Calculated properties

At the GGA-PBE level, NaCl-type caesium bromide (-3% (001) biaxial strain) shows an energy relative to the unstrained cell of 8.529 meV/atom and a mean in-plane stress, positive in tension of -0.989 GPa.
At the GGA-PBE level, CrMoN2 [P-3m1] (remark: doubtful) shows a volume of 9.1 Å³ per atom.